DFT results

GGA-PBE gives cubic perovskite KNiF3 (space group Pm-3m) a max. atomic spin moment ms of 1.601 Bohr magnetons. Measurements on it find an ordered moment of 1.9 μB (perovskite, for Ni, neutron diffraction).

HSE gives Cu3Sn4O12 (space group Im-3) a max. atomic spin moment ms of 0.351 Bohr magnetons.